First-principles data

oxidative attack of H2O2 on the Si–Ge bond of the Si(GeH3)2(OH)–GeH3 cluster model of SiGe in water, 1 M etchant, +3 explicit H2O, multi-step oxidation by PBE0-D3(BJ)/SMD//B3LYP-D4 (remark: this method missed its lab check; the change with temperature is unreliable; ωB97M-V's barriers for Ge and SiGe are far above those from measured etch rates) -> log10 of the Eyring rate per bond in s⁻¹ (80 °C, 1 mol/L of etchant) -0.6
aqueous cleavage of the Si-O bond of SiF2-O in the ring SiF2O(SiH2O) (a cluster model of strained SiO2) by F⁻, with 3 extra explicit water molecules and 1 M etchant, via an associative route by r²SCAN-D4/SMD//B3LYP-D4 (remark: this method missed its lab check; the change with temperature is unreliable; rough, as its top isn't a saddle) -> log10 of the Eyring rate per bond in s⁻¹ (80 °C, 1 mol/L of etchant) 6.0